Calculated properties

## Cl2Eu (space group Pnma)
r2SCAN+rVV10 results
shear modulus: 17.6 GPa
Young's modulus: 46.3 GPa
Poisson ratio: 0.32
density: 5.04 g/cm³
hydrostatic bulk modulus: 42.0 GPa
universal anisotropy index: 0.52
experimental value: density = 4.9 g/cm³ (PbCl2 type, 298 K, X-ray diffraction)